First-principles data

According to r²SCAN, Zr20Sb12N3Br in P-31m has a shear modulus of 59 GPa and a Young's modulus of 152 GPa. According to r²SCAN, MgPdSe in F-43m has a density of 6.09 g/cm³, an energy above competing phases of 269 meV/atom, a cohesive energy of 3.50 eV/atom and a states at Fermi level of 0.09 per eV per atom. According to r²SCAN, gallium tantalate in I4_1md has a volume of 10.9 Å³/atom. At the r²SCAN level, Co9S4 in I4/m shows a largest atomic moment of 2.00 μB, a magnetisation of 0.00 T, a size of the spin polarisation at Fermi level of 0.00 % and a lead of parallel spins over the best other order of -50 meV per magnetic atom. According to r²SCAN, CsTlP2S6 in Pmmn has a net moment of 0.00 μB/atom. At the r²SCAN level, O at infinite dilution in N5Ti2W3 in C2 shows a heat of solution of O on N's site of -1.27 eV, a heat of solution of O on N's site at saturation of 2.25 eV and a change of volume by one atom of O on N's site of 0.8 Å³. According to r²SCAN, NSc3Zr in P6_3/mmc has a largest atomic moment of 0.31 μB, a magnetisation of 0.00 T, a size of the spin polarisation at Fermi level of 0.00 % and a lead of parallel spins over the best other order of -7 meV per magnetic atom. At the the study of doping limits (r²SCAN+rVV10, against HSE06's band edges) level, OsSbP in P21/c shows a p-type doping limit above the valence-band top of -0.45 eV and a n-type doping limit below the conduction-band bottom of -0.14 eV. According to r²SCAN, KO3RbSn2 in R-3m has a density of 4.35 g/cm³, an energy above competing phases of 9 meV/atom and a cohesive energy of 3.92 eV/atom. According to r²SCAN, Al4Au8Ca in I4/mmm has a density of 12.44 g/cm³, an energy above competing phases of 15 meV/atom, a cohesive energy of 3.85 eV/atom and a states at Fermi level of 0.29 per eV per atom. At the r²SCAN level, Co3Ge2 in R-3m shows a largest atomic moment of 1.15 μB, a magnetisation of 0.00 T, a size of the spin polarisation at Fermi level of 0.00 % and a lead of parallel spins over the best other order of -28 meV per magnetic atom. At the r²SCAN level, Zr6Au3C4 in P63/mmc (remark: the magnetic order is undecided) shows a net moment of 0.05 μB/atom.